DFT results

LDA run on Mg4RuCu3 (space group P4/mmm, #123) finished: atomic volume = 14.2 A^3/atom
EAM (force field) run on CsCl-type CoFe, +4.5% biaxial (110) strain at constant perpendicular cell length finished: energy difference ΔE with respect to the unstrained lattice = 55.43 meV atom⁻¹, avg. in-plane stress (+ = tension) = 15.50 GPa
HSEsol run on BeZrIrAl (space group F-43m, #216) finished: conduction-band effective mass = 1.29 mₑ
r2SCAN+rVV10 run on NiCu5 (space group R32) finished: electronic density of states near the Fermi level (within about 0.2 eV) = 0.411 states/eV per atom